single gas-phase pair of neutral B and Cl atoms, lowest electronic state found, head-on collision, by centre-of-mass energy; scalar-relativistic CCSD(T) (remark: not checked against measurements); distance of closest approach (at 1000 eV) 0.2895 Å; distance of closest approach (at 3000 eV) 0.1617 Å
single gas-phase pair of neutral Ni and Lu atoms, lowest electronic state found, head-on collision, by centre-of-mass energy; scalar-relativistic ωB97M-V (remark: not checked against measurements); distance of closest approach (at 1 eV) 1.720 Å; distance of closest approach (at 3 eV) 1.630 Å; distance of closest approach (at 10 eV) 1.467 Å; distance of closest approach (at 30 eV) 1.278 Å; distance of closest approach (at 100 eV) 1.048 Å; distance of closest approach (at 300 eV) 0.842 Å